DFT results

## Tl2PbSiTe4 (I-42m, tetragonal)
r2SCAN+rVV10 results
static dielectric constant: 23.2

## Hf2O(PO4)2 (Cmce)
HSE06 results
static dielectric constant: 9.7

## LiNdTi2O6 (lithium neodymium titanium oxide) (Pmc21, orthorhombic)
GGA-PBEsol results
static dielectric constant: 37.3
measured: Li0.5Nd0.5TiO3 (alloy): static permittivity = 82 (ceramic, microwave frequency)

## Li3AlF6 (R-3)
GGA-PBEsol results
static dielectric constant: 8.3

## Fr2NaAsI6 (Fm-3m, cubic)
r2SCAN+rVV10 results
static dielectric constant: 10.7

## RbAgBi2O4 (C2/m)
r²SCAN results
static dielectric constant: 33.6

## Zn(SeCN)2 (P212121)
r²SCAN results
static dielectric constant: 4.0

## BaTaVO6 (barium tantalum vanadium oxide) (Pc, monoclinic)
r²SCAN results
static dielectric constant: 35.9

## ZnGaON (Pmn21, orthorhombic)
r2SCAN+rVV10 results
static dielectric constant: 9.5

## LiSrP (lithium strontium phosphide) (P-6m2, hexagonal)
HSE06 results
static dielectric constant: 17.6

## Li4(BH4)Cl3 (P63cm, hexagonal)
r²SCAN results
static dielectric constant: 5.2

## NaICl4 (I4/mcm, tetragonal)
r²SCAN results
static dielectric constant: 12.8

## LiICl2 (R-3m, rhombohedral)
r2SCAN+D4 results
static dielectric constant: 13.2

## TlBaLaF6 (I4mm)
GGA-PBEsol results
static dielectric constant: 11.2

## RbAu(IO3)4 (P1, triclinic)
r²SCAN results
static dielectric constant: 7.7

## HgTaF6 (mercury tantalum fluoride) (C2/m, monoclinic)
HSE06 results
static dielectric constant: 6.2